crystal  space group  system  functional  vacuum work function [eV]
Li2NiMo3N6  P6322  (11-24) surface  r²SCAN  4.99
Na<sub>4</sub>Li<sub>7</sub>Cu<sub>3</sub>SnTe<sub>9</sub>  #20  (910) surface  r²SCAN  4.73
Al2VO4  P4122  (110) surface  r²SCAN  4.59
Fe-Co-Ni compound Fe<sub>5</sub>Co<sub>3</sub>Ni<sub>2</sub>  #123  (105) surface  r²SCAN  4.81
Co-Rh compound Co<sub>2</sub>Rh  #62  (210) surface  r²SCAN  4.78
niobium vanadium germanide (Nb<sub>2</sub>V<sub>3</sub>Ge)  #166  (02-21) surface  GGA-PBEsol  4.24
tantalum chromium silicide (Ta<sub>4</sub>CrSi<sub>3</sub>)  #140  (102) surface  r²SCAN  4.28
cobalt hafnium germanide (Co<sub>2</sub>HfGe)  #225  (111) surface  r²SCAN  4.79
TiCrSn4  P6222  (11-22) surface  r²SCAN  4.06
ZrMo<sub>3</sub>B<sub>2</sub>C<sub>2</sub>  #38  (110) surface  r²SCAN  4.08
Cu3O4  P21/c  (11-1) surface  r²SCAN  6.26
CsCl-type MgAu  -  (111) surface  r²SCAN  3.94
Hf2Si  Pnma  (013) surface  r²SCAN  3.73
D019 TiCo<sub>3</sub>  #194  (0001) surface  r²SCAN  4.96
iron thorium nitride (FeTh<sub>2</sub>N<sub>4</sub>)  #139  (101) surface  GGA-PBEsol  4.07
Fe7Al  R-3m  (11-23) surface  r²SCAN  4.18
FeNi<sub>2</sub>Ge<sub>2</sub>As  #62  (301) surface  r²SCAN  4.89
V-Pt compound VPt<sub>3</sub>  #221  (211) surface  r²SCAN  4.92
scandium nickel phosphide (ScNi<sub>4</sub>P<sub>2</sub>)  #65  (010) surface, no spin  r²SCAN  3.13
scandium nickel antimonide (ScNiSb)  #216  (110) surface, no spin  r²SCAN  4.58
copper osmium oxide (CuOsO<sub>3</sub>)  #167  (01-18) surface  r²SCAN  5.03
LiMgNi<sub>2</sub>Ti<sub>8</sub>N<sub>12</sub>  #12  (100) surface  r²SCAN  4.19
Na-Mg-Pb compound Na<sub>2</sub>Mg<sub>3</sub>Pb<sub>2</sub>  #12  (001) surface  r²SCAN  2.28
Mn-Fe-Pd compound MnFe<sub>2</sub>Pd  #71  (012) surface  r²SCAN  3.82
HfZn  Pm-3m  (110) surface  r²SCAN  4.29
Mn-Ru-Al compound MnRu<sub>2</sub>Al<sub>3</sub>  #164  (11-20) surface  r²SCAN  4.68
titanium chromium carbide (Ti<sub>5</sub>Cr<sub>2</sub>C<sub>7</sub>)  #2  (12-1) surface  r²SCAN  4.31
yttrium cobalt silicide (YCoSi)  #194  (10-11) surface  r²SCAN  3.45
V2Mn2C3  R-3m  (10-14) surface  GGA-PBEsol  4.17
MoAlB MAB phase  Cmcm  (010) surface  r²SCAN  3.19
ZrCo3  R-3m  (0001) surface  r²SCAN  3.19
strontium tantalum hydride (SrTa<sub>2</sub>H<sub>7</sub>)  #109  (100) surface  r²SCAN  3.60